Computed values

compound  symmetry  system  functional  result
trigonal Al₃PAs₂  P3m1  (0001) plane strained biaxially by -2.4%  GFN1-xTB (tight binding)  elastic strain energy 11.60 meV per atom; average in-plane stress (tensile positive) -3.739 GPa
monoclinic MoTi₅N₆  C2/m  -3.6% [001] uniaxial strain, lateral dimensions fixed  GFN1-xTB (tight binding)  elastic strain energy 11.17 meV per atom; uniaxial stress (tension positive) -12.14 GPa